First-principles data

DFT-r2SCAN predicts that hexagonal LuCuSn (space group P6₃/mmc) has a formation energy of -0.53 eV per atom.

DFT-PBE predicts that cubic Ba₃Ru₄As₄ (space group I4̄3m) has a formation energy of -0.55 eV per atom.

r2SCAN+rVV10 predicts that triclinic TlSbTe₂ (space group P1̄) has a shear modulus of 10.5 GPa and a Young's modulus of 27.3 GPa.

DFT-r2SCAN predicts that rhombohedral Ba₂PBr (space group R3̄m) has an electronic permittivity by r2SCAN of 5.14.

r2SCAN+D4 gives (C4H8S2)(Br2) (space group P-1) a density of 2.21 g/cm³ and an energy above competing phases of 70 meV/atom.

DFT-r2SCAN gives hexagonal LiNiSn (space group P6₃/mmc) a formation energy of -0.21 eV per atom.

DFT-r2SCAN predicts that tetragonal Li₂MnOSe (space group I4/mmm) has a density of 4.15 g/cm³, an energy above competing phases of -2 meV/atom and a cohesive energy of 3.97 eV/atom.

r2SCAN disordered spins, mean field predicts that rhombohedral Th₂Co₁₅Cu₂ (space group R3̄m) (transition: Curie) has a mean-field Curie temperature from disordered spins of 1762 K.